{"compound": "Ti₃As(100) surface", "space_group": "P4₂/n", "system": "outermost layer Ti, subsurface As and Ti", "method": "DFT (r2SCAN)", "E_surf [J/m^2]": 1.98}
{"compound": "Sc3Ir4Al", "space_group": "Pmmm", "system": "(011) surface, ending in half a plane of IrAl over ScIr", "method": "DFT (r2SCAN)", "E_surf [J/m^2]": 2.42}
{"compound": "Ba₃SrIr₂O₉(001) surface", "space_group": "C2/c", "system": "outermost layer half a plane of BaO, subsurface O and Ir", "method": "DFT (r2SCAN)", "E_surf [J/m^2]": 0.96}
{"compound": "Y₂PtSi₃(202̄1) surface", "space_group": "P6/mmm", "system": "outermost layer PtSi₃, subsurface 4 Y", "method": "DFT (r2SCAN)", "E_surf [J/m^2]": 1.30}